First-principles data

With rev-vdW-DF2, we obtain for solid Cu2(C8H18Si2)2(C2O4) (C8H18Si2 has SMILES C[Si](C)(C)C#C[Si](C)(C)C, C2O4 has SMILES O=C([O-])C(=O)[O-]) (molecular crystal, space group C2/c, 2 formula units per primitive cell) a mean distance between bonded copper and oxygen atoms of 2.002 Å, a mean distance between bonded copper and carbon atoms of 1.961 Å, a min. intermol. O-H dist. of 2.52 Å, a shortest intermolecular d(H···H) of 2.27 Å, a shortest intermolecular d(C···C) of 3.45 Å and a min. intermol. Cu-C dist. of 3.45 Å.

Calculations on Cu(acac)2 in the solid state (molecular crystal, sp. gr. P21/c, Z(primitive) = 2) with rev-vdW-DF2 yield a mean distance between bonded copper and oxygen atoms of 1.938 Å, a min. intermol. C-H dist. of 2.70 Å, a min. intermol. O-H dist. of 2.47 Å, a min. intermol. O-C dist. of 3.17 Å and a min. intermol. Cu-C dist. of 3.07 Å.